{"formula": "Cu₄CrS₄", "sg": "I4̄2m, No. 121", "xc": "DFT (r2SCAN)", "Bader volume averaged over Cu sites [Å^3]": 13.2, "Bader volume averaged over Cr sites [Å^3]": 9.9, "Bader volume averaged over S sites [Å^3]": 22.2}
{"formula": "BaYSi₂", "sg": "Cmcm, No. 63", "xc": "DFT (r2SCAN)", "Bader volume averaged over Ba sites [Å^3]": 31.5, "Bader volume averaged over Y sites [Å^3]": 20.6, "Bader volume averaged over Si sites [Å^3]": 28.1}
{"formula": "Rh₂ZnIn", "sg": "P4/mmm, No. 123", "xc": "DFT (r2SCAN)", "Bader volume averaged over Rh sites [Å^3]": 17.2, "Bader volume averaged over Zn sites [Å^3]": 11.4, "Bader volume averaged over In sites [Å^3]": 13.9}
{"formula": "Cs₃GaO₃", "sg": "C2/m, No. 12", "xc": "DFT (r2SCAN)", "Bader volume averaged over Cs sites [Å^3]": 33.2, "Bader volume averaged over Ga sites [Å^3]": 9.8, "Bader volume averaged over O sites [Å^3]": 18.0}